First-principles data

Q: What does LAK give for Ti3Ru4Ni2Al3 (P3m1) (remark: doubtful: it includes the strain energy of another functional's geometry)?
A: The E − E(P3̄m1 order, 67% unlike pairs) is 4.802 meV per atom.